Calculated properties

crystal & space group & system & method & remark & result \\
\hline
Tl₂FeFCl₃ & Immm, no. 71 & - & r²SCAN+rVV10 & not the ground state & net spin moment 0.57 Bohr magnetons per atom \\
Co₂NiSi₂ & P3m1, no. 156 & - & MACE-MPA-0 (machine-learned potential) & - & heat of formation -0.11 eV atom⁻¹ \\
SnSSe & Pccm, no. 49 & - & PBEsol+D3(BJ) & - & volume 27.4 Å^3/atom \\
Cu₄InGaAl₂S₈ & Amm2, no. 38 & uniaxial strain ε = -1% along [100] & SevenNet-l3i5 (machine-learned potential) & - & energy difference ΔE with respect to the unstrained lattice 0.525 meV/atom; axial stress under uniaxial loading (tensile positive) -0.859 GPa \\
PbGeSi4N8 & I-4 & +3% shear strain between [100] and [001] & r2SCAN meta-GGA & doubtful & hole effective mass mh* harmonically averaged over directions 1.434 m_0 \\
WGeO₄ & Pnna, no. 52 & biaxial ε∥ = -1%, (001) plane & r2SCAN meta-GGA & - & lattice parameter a 5.491 Å; unit cell dimension b 11.30 Å; cell length c 5.024 Å; mass density 6.826 g/cc; average nearest-neighbor distance 1.864 Å; shortest W nearest-neighbour distance 1.809 Å \\
SbN₉ & R3̄, no. 148 & - & HSE12s & - & computed smallest direct gap 3.928 eV; median optical excitation energy 6.854 eV \\
SnPtNi₆ & P4/mmm, no. 123 & - & r2SCAN meta-GGA & - & density of states within about 0.4 eV of the Fermi energy 0.959 states/eV per atom; spin polarization P close to the Fermi level -47.77 %; highest spin moment of any atom 0.849 μB \\